Simulation summary

## monoclinic Cd₄Cu₂S₅O (C2/m)
DFT (PBEsol) results
mean distance between the cadmium site and the 7 closest atoms: 2.753 Å